Computed values

crystal; symmetry; method; result
Ba1 Br8 K6; Fm-3m, #225; r²SCAN+rVV10; "shortest Ba–Br bond length 3.18 Å; shortest K–Br bond length 3.29 Å"
Mo2 Nb1 W1; P4/mmm, #123; r2SCAN meta-GGA; "shortest W–Mo bond length 2.74 Å; shortest Nb–Mo bond length 2.78 Å"